DFT results

* molybdenum in Im3̄m, cubic, one-dimensional strain normal to (100), laterally clamped: r²SCAN (remark: not checked against measurements; in r2SCAN an instability sets in before the peak) theoretical strength σth without Poisson contraction (uniaxial strain, first Cauchy stress peak) 47.7 GPa, engineering tensile strain at peak stress 27 %, ideal strength σ_max normalised to the longitudinal elastic modulus 0.098